First-principles data

formula; symmetry; method; remark; formation energy per atom [eV atom⁻¹]
FePtLiNi; Pmmm; DFT (r2SCAN); doubtful: it includes the strain energy of another functional's geometry; -0.25